DFT results

An ordered monolayer of C6H6O (R-OH → RO* + H*, R = phenyl, H* on a surface anion) on adsorbate-free α-Al$_{2}$O$_{3}$(0001) (5.11 molecules per square nanometre, with 2 in the computational cell) was studied in rev-vdW-DF2 (remark: this kind of calculation missed its lab check; such tilts were far too large), where its mean tilt of the tails from the surface normal equals 15.5 degrees.
Within rev-vdW-DF2, an ordered monolayer of the amine C4H11N (R-NH2 → RNH2*, R = butyl) on bare Cu(100) (5.26 molecules per nm², 2 per cell) (remark: this kind of calculation missed its lab check; such tilts were far too large) is found to have a mean tilt of the tails from the surface normal of 24 degrees.
Within rev-vdW-DF2, an ordered monolayer of the thiol C4H10S (R-SH → RS* + H*, R = butyl, H* on a surface anion) on bare rutile TiO2(110) (5.23 molecules per square nanometre, with 2 in the computational cell) (remark: this kind of calculation missed its lab check; sensitive to the slab's thickness; such tilts were far too large; not every molecule is bonded to the surface; protons moved, so the layer isn't quite the equation's product) is found to have a mean tilt of the tails from the surface normal of 24 degrees.